r2SCAN+rVV10 gives polar orthorhombic (Pca2_1) Hf0.5Zr0.5O2, Ca on 3.12% of cation sites, compensating O vacancies on 1.56% of O sites, uncompensated O vacancies on 3.12% of O sites (0 GPa, Zr16Hf15CaO61 quasirandom supercell, single configuration) an average Born effective charge of Ca of 2.55 e, an average Born effective charge of Hf of 5.27 e, an average Born effective charge of Zr of 5.08 e and an average Born effective charge of O of -2.67 e.